First-principles data

AgCu$_{2}$Zn$_{3}$ (P4/mmm), (110) slab, thickness t = 8.0 Å; DFT-PBEsol (remark: doubtful); electronic density of states near the Fermi level (within about 0.2 eV): 0.403 states/eV per atom
BaMo$_{3}$Te$_{3}$ (P6$_{3}$/m), (0001) slab, thickness t = 4.6 Å; DFT-PBEsol; ionization energy: 4.65 eV